DFT results

monoclinic SnPt₂STe₄Se (Cm, No. 8) by SG4 -> density of states within about 0.2 eV of the Fermi level 0.210 states/eV per atom
tetragonal Mn₂NiZnC (P4/mmm, No. 123) by vdW-DF2 -> density of states within about 0.2 eV of the Fermi level 0.829 states/eV per atom, spin polarisation near the Fermi level -53.61 %, largest spin moment on one atom 2.158 μB
tetragonal ordered Nb₂.₅Ta₀.₅W₂ (P4/mmm, No. 123) by DFT (r2SCAN) -> density of states within about 0.2 eV of the Fermi level 0.822 states/eV per atom, elastic constant C11 349.9 GPa, elastic constant C12 171.9 GPa, elastic constant C13 167.8 GPa, elastic constant C33 332.7 GPa
corundum-type V₂O₃, +3% uniaxial strain along [11-20], other dimensions held by DFT (PBEsol) -> density of states within about 0.2 eV of the Fermi level 0.336 states/eV per atom, spin polarisation near the Fermi level 41.29 %, largest spin moment on one atom 1.032 μB [expt.: unstrained V2O3 (R-3c): ordered moment = 1.2 μB (for V)]
cubic XeF₂ (Fm3̄m, No. 225) by HSE03 (remark: doubtful: a missing or small moment may come from starting with too little spin, or none) -> density of states within about 0.2 eV of the Fermi level 1.909 states/eV per atom, mean Fermi velocity 1.865 10⁵ m/s
tetragonal TiPd₂NiGe₂ (P4̄m2, No. 115), on the lattice of ZrPd2NiGe2 by DFT (PBEsol) -> density of states within about 0.2 eV of the Fermi level 1.051 states/eV per atom
cubic KHgBr₃ (Pm3̄m, No. 221) by DFT (PBEsol) -> density of states within about 0.2 eV of the Fermi level 0.172 states/eV per atom
trigonal Ta₂SiSeTe (P3m1, No. 156) by r2SCAN+D3(BJ) -> density of states within about 0.2 eV of the Fermi level 0.252 states/eV per atom